With HSE06, we obtain for MgZnSi2SbP3 (P1, no. 1) a ΔH_mix relative to MgZnSi2P4 (I-4) and MgZnSi2Sb4 (I-4) of 37.63 meV/atom and a directional harmonic mean hole mass ⟨1/m_h*⟩⁻¹ of 0.282 m_e.
With HISS, we obtain for MgZnSi2Sb2P2 (C2, no. 5) (remark: doubtful: it includes the strain energy of another functional's geometry) a ΔH_mix relative to MgZnSi2P4 (I-4) and MgZnSi2Sb4 (I-4) of 65.55 meV/atom.